Computed values

optB88-vdW//r2SCAN+rVV10 run on amorphous SiO2 with 4.1×10¹⁴ OH/cm², reaction O-[C3H9Si]* + HfCp(OMe)3 → O-Hf(C5H5)(OMe)2* + [C3H9Si]OMe (HfCp(OMe)3 = (cyclopentadienyl)trimethoxohafnium) at a full inhibitor layer of (dimethylamino)trimethylsilane (bound by SiMe3(NMe2) + H* → SiC3H9* + C2H7N; 2.8 per nm²), less one molecule per cell,, supercell area of 1.45 nm² (remark: not checked against measurements; an unconfirmed saddle; one patch of a glass that a learned potential made; the slab has a lower form) finished: apparent barrier (transition state vs. separated reactants) = 0.88 eV, activation energy Ea referenced to the adsorbed state = 1.86 eV